tetragonal NiCu2Al (space group I-4m2), (100)-oriented surface, 5.4 Å thick film by MS-PBEl (remark: doubtful: it includes the strain energy of another functional's geometry) -> surface energy σ 1.89 J m⁻²